Computed values

crystal & system & functional & remark & result \\
\hline
non-crystalline InGaZnO$_{4}$ & O atom (bonded to 1 In, 1 Ga and 2 Zn; 3.14 Å from the defect) at an O vacancy (charge +2; the missing O was bonded to 1 In and 3 Zn; nearest metals Zn at 2.0 Å, Zn at 2.1 Å, In at 2.3 Å, Zn at 2.6 Å and In at 3.2 Å) & DFT-r2SCAN & not checked against measurements; a learned potential made the glass; without the cell's charged background, about 0.2 eV higher per unit of positive charge; with the core hole its sign may differ & O 1s binding energy shift without final-state effects, relative to the O average in the defect-free film 0.32 eV; initial-state O 1s core-level shift (CLS) from the same atom's binding energy in the pristine structure 0.31 eV \\
gallium zinc oxide (amorphous, 1 Ga per 5 Zn) & O atom (bonded to 4 Zn; 3.89 Å from the defect) at an O vacancy (charge 0; the missing O was bonded to 4 Zn; nearest metals Zn at 1.5 Å, Zn at 1.6 Å, Zn at 2.3 Å, Zn at 2.4 Å and Zn at 3.6 Å) & DFT-r2SCAN & not checked against measurements; a learned potential made the glass; with the core hole its sign may differ & O 1s binding energy shift without final-state effects, relative to the O average in the defect-free film -0.52 eV; initial-state O 1s core-level shift (CLS) from the same atom's binding energy in the pristine structure -0.16 eV \\
amorphous In-Ga-Zn oxide (In:Ga:Zn = 5:1:3) & O atom (bonded to 1 In, 1 Ga and 2 Zn; to 1 Ga and 2 Zn without the defect; 3.39 Å from the defect) at interstitial H (charge -1; as a hydroxyl; nearest metals Zn at 2.5 Å, Zn at 2.6 Å, Zn at 2.6 Å, In at 2.9 Å and In at 2.9 Å) & DFT-r2SCAN & not checked against measurements; a learned potential made the glass; metals trap two of the electrons, and in HSE06 such forms are almost never as stable as charge +1; includes a lasting rearrangement of the glass; without the cell's charged background, about 0.2 eV higher per unit of positive charge; with the core hole its sign may differ & O 1s binding energy shift without final-state effects, relative to the O average in the defect-free film 0.35 eV; initial-state O 1s core-level shift (CLS) from the same atom's binding energy in the pristine structure -0.05 eV \\
In-Ga-Zn oxide (amorphous, 1:3:2 metal atomic ratio) & O atom (bonded to 1 Ga and 3 Zn; 3.62 Å from the defect) at an O vacancy holding one H (charge -1; as H on metal; the missing O was bonded to 1 In, 1 Ga and 2 Zn; nearest metals Ga at 1.5 Å, Zn at 1.9 Å, Zn at 2.6 Å, In at 2.7 Å and Ga at 3.6 Å) & DFT-r2SCAN & not checked against measurements; a learned potential made the glass; it may ionize in a larger cell; metals trap two of the electrons, and in HSE06 such forms are almost never as stable as charge +1; without the cell's charged background, about 0.2 eV higher per unit of positive charge; with the core hole its sign may differ & O 1s binding energy shift without final-state effects, relative to the O average in the defect-free film -0.05 eV; initial-state O 1s core-level shift (CLS) from the same atom's binding energy in the pristine structure -0.46 eV \\
amorphous In-Ga-Zn oxide (In:Ga:Zn = 1:3:6) & O atom (neighbours Ga at 1.87 Å (which has 4 O), Zn at 2.07 Å (4 O), Zn at 2.07 Å (4 O), In at 2.24 Å (5 O)), defect-free, quenched sample 3 & DFT-r2SCAN & not checked against measurements; a learned potential made the glass & O 1s binding energy shift without final-state effects, relative to the O average in the defect-free film 0.29 eV \\